First-principles data

formula & system & functional & remark & IR intensity per cell with the field normal to the surface [km/mol] \\
\hline
β-Si3N4(0001) with 6.0 NH2 and 6.0 NH per nm² & band of the rock of NH2 bonded to Si (the highest in wavenumber of 3 such; one mode per cell) at the reacting site after the step N-H* + Hf(NEtMe)4 → N-Hf(NEtMe)3* + HNEtMe, 1.5 nm² cell & DFT-PBEsol & not checked against measurements; the product may have lower forms & 1.9 \\
bare molybdenum (110) substrate & band of the wag of H bonded to Mo and Si (one mode per cell) at the reacting site after the step SiH4 → SiH3* + H*, 1.1 nm² per periodic cell & DFT-PBEsol & not checked against measurements; the product may have lower forms & 0.0 \\